| Compound | Symmetry | Case | Method | Remark | Isotropic ²⁷Al hyperfine coupling a [MHz] | Axial ²⁷Al hyperfine coupling b (A∥ = a + 2b) [MHz] |
|---|---|---|---|---|---|---|
| wurtzite AlN | P63mc | Li on Al's site next to O on N's site, charge 0, spin 1/2, about Cs symmetry, nucleus: Al with 4 N at 1.87 to 1.91 Å, 1.89 Å from the atom with the most spin, mean of 2 alike | PBEsol on HSE06 geometries | the isotropic part lacks core polarization | -18.9 | 0.63 |